DFT results

YCu4Ga2 (I4/mmm) was studied in WC, where its density of states N(E) averaged over approximately EF ± 0.2 eV equals 0.338 states/eV per atom.
Within PBEsol+SOC, LaCoGa5 (P4/mmm) is found to have a density of states N(E) averaged over approximately EF ± 0.2 eV of 0.334 states/eV per atom.
Within DFT (PBEsol), hcp indium metal (P63/mmc) is found to have a density of states N(E) averaged over approximately EF ± 0.2 eV of 0.475 states/eV per atom and an average Fermi velocity of 13.34 10⁵ m/s.
Within BLYP, MgAu2Ga (P4/mmm) is found to have a density of states N(E) averaged over approximately EF ± 0.2 eV of 0.283 states/eV per atom.